First-principles data

Formula & Space group & Case & Method & Remark & Result \\
\hline
Sr$_2$Pt$_4$Si$_3$ & I-4m2 & - & OFR2 & - & density of states within about 0.2 eV of the Fermi energy 0.584 states/eV per atom \\
V$_5$Te$_2$ & I4/mmm & - & OFR2 & - & density of states within about 0.2 eV of the Fermi energy 0.974 states/eV per atom \\
TiZnAl & P6$_3$/mmc & - & HSE & doubtful & density of states within about 0.2 eV of the Fermi energy 0.207 states/eV per atom \\
TaMn$_4$Al$_3$ & P4/mmm & - & AM05 & - & density of states within about 0.2 eV of the Fermi energy 0.957 states/eV per atom; spin polarization near the Fermi level -55.47 %; largest local magnetic moment (spin contribution) 2.291 μB \\
Ru$_3$Ir$_2$Ni$_2$ & R-3m & biaxially strained by +2% in the (10-10) plane & N12 & - & density of states within about 0.2 eV of the Fermi energy 1.368 states/eV per atom \\
VNbWRu$_3$ & P4mm & - & WC & - & density of states within about 0.2 eV of the Fermi energy 0.960 states/eV per atom \\
Ba$_2$PtNiO$_6$ & R-3 & cell parameters taken from Sr$_2$PtNiO$_6$ & r²SCAN & doubtful & density of states within about 0.2 eV of the Fermi energy 0.931 states/eV per atom; spin polarization near the Fermi level 13.48 %; largest local magnetic moment (spin contribution) 1.603 μB \\
Pb$_2$SeS & P-4m2 & cell parameters taken from Hg$_2$SeS & r²SCAN & - & density of states within about 0.2 eV of the Fermi energy 0.190 states/eV per atom; Fermi-surface average of v$_F$ 4.171 10⁵ m/s \\
Cu$_2$In$_3$Bi$_2$ & C2/m & - & r²SCAN & - & density of states within about 0.2 eV of the Fermi energy 0.343 states/eV per atom \\
Ti$_2$MoCu & Fm-3m & - & HSE & - & density of states within about 0.2 eV of the Fermi energy 0.577 states/eV per atom; Fermi-surface average of v$_F$ 4.673 10⁵ m/s \\
Zr$_5$TaGe$_4$ & P4/m & (001) in-plane biaxial strain of +2%, no out-of-plane cell relaxation & rVV10 & doubtful: the k-mesh, or the interpolation on it, may be too coarse & density of states within about 0.2 eV of the Fermi energy 0.702 states/eV per atom \\
InRuNi$_2$C & P4/mmm & - & LAK & - & density of states within about 0.2 eV of the Fermi energy 0.448 states/eV per atom \\
C49 HfGe$_2$ & - & - & WC & - & density of states within about 0.2 eV of the Fermi energy 0.285 states/eV per atom \\
Cr2Rh3 & I4/mmm & +4.5% shear strain between [110] and [001] & GGA-PBEsol & - & density of states within about 0.2 eV of the Fermi energy 0.976 states/eV per atom; strain energy per atom 14.48 meV atom⁻¹; σ$_{shear}$ 8.050 GPa \\
InGa$_3$N$_2$As$_2$ & Cmm2 & - & r²SCAN & - & density of states within about 0.2 eV of the Fermi energy 0.119 states/eV per atom \\
Cu$_2$ZnGaTe$_4$ & I-4 & - & r²SCAN+SOC & - & density of states within about 0.2 eV of the Fermi energy 0.432 states/eV per atom \\